Simulation summary

Q: What does HSE give for Cl_F in F3Lu (space group Pm-3m) (1 in 24)?
A: The calculated width of the largest electronic gap close to E_F is 7.411 eV and the calculated energy gap between occupied and unoccupied states is 7.411 eV.

Task: estimate the SevenNet-l3i5 (machine-learned potential) result for VPd (space group Pnma).
Answer: average volume per atom 14.4 Å³/atom

Task: estimate the r²SCAN result for the (11-20) surface of FeIr2Pd (space group R3m) (6.7 Å film).
Answer: N(E) within ~0.2 eV of E_F 0.916 states/eV per atom, spin polarization around the Fermi energy 23.15 % and maximum site-projected spin moment 3.279 Bohr magnetons

Q: What does r²SCAN give for a (010) slab of Cr2MnO8Ta (about 10 Å thick (on the ordered crystal's own axes), with S for the outermost O) (remark: doubtful: the cells may differ in a second way, such as a distortion that only some of them made, so their differences needn't come from the stated change)?
A: The magnetic moment is 0.78 μ_B/atom.